Simulation summary

mBEEF run on Y₂ZrC₃ (space group P3̄m1, #164) finished: mean atomic volume = 15.1 A^3/atom
HSE06 run on Mg3BeN2O (space group P4/mmm) finished: heat of formation = -1.35 eV atom⁻¹
PBEsol run on Fe₂TeSeS₂ (space group Pm, #6), 4 GPa finished: electronic DOS in a window of about ±0.2 eV centered on the Fermi energy = 0.179 states/eV per atom
HLE17 run on In₂ZrBr₆ (space group R3̄, #148) finished: electron effective mass = 2.33 m_e